r2SCAN predicts that CrB-type YGe in Cmcm has a density of 5.89 g/cm³ and a states at Fermi level of 0.45 per eV per atom.